r2SCAN meta-GGA run on Sc5ZrCo4 in P4/mmm finished: formation energy = -0.3 eV/atom
strained cells' stresses (r²SCAN+rVV10) run on Ba2GaTe5Y in Cmc2_1 finished: P-wave modulus (AMSET input) = 55 GPa
r2SCAN meta-GGA run on NSiZr2 in P6_3/mmc finished: formation energy = -1.2 eV/atom
r2SCAN meta-GGA run on Ba4Hf3O10 in I4/mmm finished: maximum directional lattice thermal conductivity at 300 K from the Boltzmann transport equation with r2SCAN = 5.36 W/m-K